{"formula": "In7Sn5", "sg": "#25", "case": "Cd substituting for Sn (Cd_Sn) (next to 6 In and 6 Sn), 1 in 15", "xc": "HISS", "D(E) averaged from about 0.4 eV below to about 0.4 eV above EF [states/eV per atom]": 0.394}
{"formula": "V3Rh5", "sg": "Amm2", "xc": "r2SCAN-L", "D(E) averaged from about 0.4 eV below to about 0.4 eV above EF [states/eV per atom]": 1.034}
{"formula": "Y6SbP2Se3", "sg": "P-1", "case": "As substituting for P, 1 in 6", "xc": "mBEEF", "D(E) averaged from about 0.4 eV below to about 0.4 eV above EF [states/eV per atom]": 0.317}
{"formula": "Sb4AsTe7", "sg": "#164", "xc": "LDA", "D(E) averaged from about 0.4 eV below to about 0.4 eV above EF [states/eV per atom]": 0.377}